Task: estimate the binary-encounter-Bethe (BEB) theory on Hartree-Fock orbitals with an ωB97M-V threshold result for gaseous TaCl5(AsH3) (name: (arsine)pentachlorotantalum) (remark: not checked against measurements; Hartree-Fock's electronic state may differ from DFT's).
Answer: k_iz (Maxwellian, T_e = 2 eV) 3.4e-16 m³/s, k_iz (Maxwellian, T_e = 3 eV) 3.6e-15 m³/s, k_iz (Maxwellian, T_e = 5 eV) 2.8e-14 m³/s and k_iz (Maxwellian, T_e = 10 eV) 1.6e-13 m³/s

Task: estimate the binary-encounter-Bethe (BEB) theory on Hartree-Fock orbitals with an ωB97M-V threshold result for gaseous AuMe2(PMe3) (name: dimethyl(trimethylphosphine)gold) (remark: not checked against measurements; Hartree-Fock's electronic state may differ from DFT's).
Answer: k_iz (Maxwellian, T_e = 2 eV) 1.2e-15 m³/s, k_iz (Maxwellian, T_e = 3 eV) 6.7e-15 m³/s, k_iz (Maxwellian, T_e = 5 eV) 3.6e-14 m³/s and k_iz (Maxwellian, T_e = 10 eV) 1.7e-13 m³/s

Task: estimate the binary-encounter-Bethe (BEB) theory on Hartree-Fock orbitals with an ωB97M-V threshold result for gaseous Ti(NCO)4 (name: tetrakis(isocyanato)titanium) (remark: not checked against measurements; Hartree-Fock's electronic state may differ from DFT's).
Answer: k_iz (Maxwellian, T_e = 2 eV) 1.9e-16 m³/s, k_iz (Maxwellian, T_e = 3 eV) 1.9e-15 m³/s, k_iz (Maxwellian, T_e = 5 eV) 1.5e-14 m³/s and k_iz (Maxwellian, T_e = 10 eV) 9.5e-14 m³/s

Q: What does binary-encounter-Bethe (BEB) theory on Hartree-Fock orbitals with an ωB97M-V threshold give for gaseous HfMeCl (name: chloro(methyl)hafnium) (remark: not checked against measurements; Hartree-Fock's electronic state may differ from DFT's)?
A: The k_iz (Maxwellian, T_e = 2 eV) is 1e-15 m³/s, the k_iz (Maxwellian, T_e = 3 eV) is 5.4e-15 m³/s, the k_iz (Maxwellian, T_e = 5 eV) is 2.5e-14 m³/s and the k_iz (Maxwellian, T_e = 10 eV) is 1e-13 m³/s.

Task: estimate the binary-encounter-Bethe (BEB) theory on Hartree-Fock orbitals with an ωB97M-V threshold result for gaseous Ga(SH) (name: (sulfanyl)gallium) (remark: not checked against measurements).
Answer: k_iz (Maxwellian, T_e = 2 eV) 5e-16 m³/s, k_iz (Maxwellian, T_e = 3 eV) 3.2e-15 m³/s, k_iz (Maxwellian, T_e = 5 eV) 1.7e-14 m³/s and k_iz (Maxwellian, T_e = 10 eV) 6.9e-14 m³/s

Q: What does binary-encounter-Bethe (BEB) theory on Hartree-Fock orbitals with an ωB97M-V threshold give for gaseous Zn(NMe2) (name: (dimethylamido)zinc) (remark: not checked against measurements)?
A: The k_iz (Maxwellian, T_e = 2 eV) is 7e-16 m³/s, the k_iz (Maxwellian, T_e = 3 eV) is 3.9e-15 m³/s, the k_iz (Maxwellian, T_e = 5 eV) is 1.9e-14 m³/s and the k_iz (Maxwellian, T_e = 10 eV) is 8.4e-14 m³/s.

Q: What does binary-encounter-Bethe (BEB) theory on Hartree-Fock orbitals with an ωB97M-V threshold give for gaseous Si(nPr)Cl (name: chloro(propyl)silicon) (remark: not checked against measurements)?
A: The k_iz (Maxwellian, T_e = 2 eV) is 5e-16 m³/s, the k_iz (Maxwellian, T_e = 3 eV) is 3.5e-15 m³/s, the k_iz (Maxwellian, T_e = 5 eV) is 2.1e-14 m³/s and the k_iz (Maxwellian, T_e = 10 eV) is 1.1e-13 m³/s.

Task: estimate the binary-encounter-Bethe (BEB) theory on Hartree-Fock orbitals with an ωB97M-V threshold result for gaseous [CuH]2 (name: copper monohydride dimer) (remark: not checked against measurements; its ionization threshold is unsure; Hartree-Fock's electronic state may differ from DFT's).
Answer: k_iz (Maxwellian, T_e = 2 eV) 3.8e-16 m³/s, k_iz (Maxwellian, T_e = 3 eV) 2.3e-15 m³/s, k_iz (Maxwellian, T_e = 5 eV) 1.2e-14 m³/s and k_iz (Maxwellian, T_e = 10 eV) 5.2e-14 m³/s